Simulation summary

At the ωB97M-V/SMD//B3LYP-D4 level, TS3 of the aqueous SiF$_3$-N(SiH$_3$)$_2$ + H$_3$PO$_4$ reaction (Si–N cleavage, cluster model of SiN_x) (6 further explicit waters, etchant at 1 mol/L, associative path; at this point: Si-N breaks) shows a Si–N(leaving group) Wiberg bond index of 0.21, an intrinsic atomic orbital (IAO) charge on the Si center of 2.06 e and an IAO partial charge of the leaving nitrogen atom of -1.15 e. According to ωB97M-V/SMD//B3LYP-D4, the first intermediate in the wet etching of silicon nitride by HF$_2$⁻(aq), modeled as Si-N bond breaking in the SiF$_3$-N(SiH$_3$)$_2$ cluster (1 further explicit water, etchant at 1 mol/L, associative path; at this point: adduct) has a Si–N(leaving group) Wiberg bond index of 0.74, an intrinsic atomic orbital (IAO) charge on the Si center of 1.99 e and an IAO partial charge of the leaving nitrogen atom of -1.34 e. According to ωB97M-V/SMD//B3LYP-D4, the third intermediate in the aqueous cleavage of the Si-N bond of Si(OH)3-NHSi(NH2)3 (a cluster model of silicon nitride) by water (helped by H3PO4) (3 further explicit waters, etchant at 1 mol/L, associative path; at this point: adduct) has a Si–N(leaving group) Wiberg bond index of 0.36, an intrinsic atomic orbital (IAO) charge on the Si center of 1.86 e and an IAO partial charge of the leaving nitrogen atom of -0.95 e. According to ωB97M-V/SMD//B3LYP-D4, the third transition state in the aqueous cleavage of the Si-N bond of SiF3-NHSi(CH3)3 (a cluster model of SiCN) by HF2⁻ (3 further explicit waters, etchant at 1 mol/L, associative path; at this point: Si-O forms) has a Si–N(leaving group) Wiberg bond index of 0.51, an intrinsic atomic orbital (IAO) charge on the Si center of 2.04 e, an IAO partial charge of the leaving nitrogen atom of -0.95 e and a Wiberg bond order (WBO) of the forming silicon–oxygen bond of 0.04. At the ωB97M-V/SMD//B3LYP-D4 level, TS2 of aqueous OH⁻/N(CH$_3$)$_4$⁺ etching of the Si-N bond in SiH(OH)$_2$-NHSiH$_3$, a silicon nitride cluster (3 further explicit waters, etchant at 1 mol/L, its parts already together, associative path; at this point: Si-N breaks and 2 H transfers) shows a Si–N(leaving group) Wiberg bond index of 0.46, an intrinsic atomic orbital (IAO) charge on the Si center of 1.59 e and an IAO partial charge of the leaving nitrogen atom of -1.07 e. According to ωB97M-V/SMD//B3LYP-D4, the second intermediate in the aqueous cleavage of the Si-N bond of Si(OSiH3)2(NH2)-NHSiH3 (a cluster model of silicon oxynitride) by HF with HCl (3 further explicit waters, etchant at 1 mol/L, its parts already together, associative path; at this point: adduct) has a Si–N(leaving group) Wiberg bond index of 0.56, an intrinsic atomic orbital (IAO) charge on the Si center of 1.87 e, an IAO partial charge of the leaving nitrogen atom of -0.97 e and a Si-F Wiberg bond order (new bond) of 0.49. According to ωB97M-V/SMD//B3LYP-D4, the second reaction intermediate for cleavage of the Si–N bond in Si(NHSiH$_3$)(NH$_2$)$_2$-NHSiH$_3$ (silicon nitride cluster model) by H$_2$PO$_4$⁻ in aqueous solution (3 further explicit waters, etchant at 1 mol/L, associative path; at this point: adduct) has a Si–N(leaving group) Wiberg bond index of 0.71, an intrinsic atomic orbital (IAO) charge on the Si center of 1.73 e, an IAO partial charge of the leaving nitrogen atom of -1.19 e and a Si-O Wiberg bond order (new bond) of 0.67. According to ωB97M-V/SMD//B3LYP-D4, the first intermediate in the aqueous cleavage of the Si-N bond of Si(OH)3-NH2 (a cluster model of silicon nitride) by HF2⁻ (1 further explicit water, etchant at 1 mol/L, associative path; at this point: adduct) has a Si–N(leaving group) Wiberg bond index of 0.74, an intrinsic atomic orbital (IAO) charge on the Si center of 1.87 e, an IAO partial charge of the leaving nitrogen atom of -1.03 e and a Si-F Wiberg bond order (new bond) of 0.47.